Crystal, Symmetry, System, Theory, Remark, Result
the reaction SiIOC(CH3)(CHC(CH3)(O))* → acac* + SiI* on Si-terminated NiSi2(111), -, acac: acetylacetonate, harmonic transition-state theory on r2SCAN+rVV10//rev-vdW-DF2, the same calculation in rev-vdW-DF2 missed its lab check on barriers, "log10 of the forward rate coefficient in s⁻¹ at 200 °C 0.0; log10 of the forward rate coefficient in s⁻¹ at 300 °C 2.5; log10 of the forward rate coefficient in s⁻¹ at 400 °C 4.2; log10 k_b (s⁻¹ per site, unit coverages) at 300 °C 6.9"
the gas-phase dissociation SeH(NH2) → Se(NH2) + H, -, -, B2GP-PLYP-D3(BJ)//ωB97X-D3(BJ), not checked against measurements, BDE at 0 K 2.70 eV
monolayer MoSe2 sandwiched between two WSe2 monolayers in the AbA CaC AbA configuration, -, "stacking listed bottom to top, anions in uppercase, layers strained to a common in-plane lattice constant", rev-vdW-DF2 with spin-orbit coupling, not checked against measurements, valence band maximum at the K point with respect to the top-surface vacuum level -5.077 eV; layer-projected weight of the valence band maximum (VBM) on layer 1 from the bottom 49 %; layer-projected weight of the valence band maximum (VBM) on layer 2 from the bottom 1 %; layer-projected weight of the valence band maximum (VBM) on layer 3 from the bottom 49 %; E_CBM(0.56 Γ→K) − E_vac (top side) -4.178 eV; layer 1 character of the conduction-band minimum (bottom layer = 1) 17 %
Y2Al3Si2, C2/m, "r2SCAN structure, axes b < c < a", LAK + Boltzmann transport with a constant mean free path, not checked against measurements, three-axis average of the transverse orbital MR at a field-mean free path product of 100 T nm 1.3 %; three-axis average of the transverse orbital MR at a field-mean free path product of 1000 T nm 44 %; three-axis-averaged longitudinal orbital magnetoresistance at Bλ = 100 T·nm 0.96 %; three-axis-averaged longitudinal orbital magnetoresistance at Bλ = 1000 T·nm 32 %